{"formula": "Hf3S4Se2", "sg": "No. 156", "xc": "PET-MAD-S 1.6+D3(BJ) (machine-learned potential)", "remark": "without LO-TO splitting", "ω_max(Γ) [cm-1]": 321}